Crystal & Symmetry & System & Theory & Result \\
\hline
TaVCSi & P$\bar{3}$m1 & - & HISS & computed band gap 0.00 eV \\
BaSr$_{2}$O$_{3}$ & Immm & - & LDA & lowest optical phonon at the zone centre (negative if imaginary) 67.58 cm⁻¹; mean electronic relative permittivity 4.041; long-wavelength refractive index (mean over directions) 2.010 \\
GaSiP & R3m & - & HSE06 & computed band gap 1.67 eV \\
Ca$_{2}$SnS$_{3}$ & P$\bar{3}$m1 & - & MACE-MPA-0 (machine-learned potential) & bulk modulus 57 GPa \\
ScZrPd6 & P4/mmm & - & r2SCAN & computed band gap 0.00 eV \\
Al$_{4}$NSb$_{3}$ & I$\bar{4}$2m & uniaxially strained by +4.5% along [110] & r2SCAN+SOC & energy relative to the unstrained cell 14.15 meV/atom; uniaxial stress, positive in tension 4.239 GPa \\
MgTiGa$_{2}$ & P4/mmm & uniaxially strained by +1.6% along [001] & LDA & volume 15.7 Å³/atom \\
LaAuZnP$_{2}$ & P3m1 & fixed LaAuZnAs$_{2}$ cell & AM05 & density of states within about 0.2 eV of the Fermi level 0.040 states/eV per atom \\